compound; symmetry; case; functional; remark; energy of substitution [eV]
cubic antiperovskite Ca3GeO; -; As incorporated on the O sublattice, 1 in 7; BEEF-vdW; -; 6.56
MgCu4Bi; F-43m; Sn substituting for Bi, 1 in 4; HSE06 hybrid DFT; doubtful; -0.58
Hg1 Se1 Te3 Zn3; P3m1, #156; Sb incorporated on the Te sublattice (next to 1 Hg and 3 Zn), 1 in 12; r2SCAN+rVV10; -; 1.14
D03 Fe3Ge; -; Al incorporated on the Fe sublattice (next to 8 Fe), 1 in 24; DFT (PBEsol); -; -0.25
Bi1 N1 Sr3; P6_3/mmc, #194; O incorporated on the N sublattice, 1 in 6; SevenNet-0 (machine-learned potential); -; -3.73
AlB2-type TaB2; -; Ti incorporated on the Ta sublattice, 1 in 8; MACE-MPA-0 (machine-learned potential); -; -1.54
rhombohedral V2O3; -; Li incorporated on the vanadium sublattice, 1 in 16; HSE06 hybrid DFT; -; 2.41
Sc2ZrNi4Si4; Immm; Pb substituting for Si (6-fold site), 1 in 16; DFT (PBEsol); -; 2.83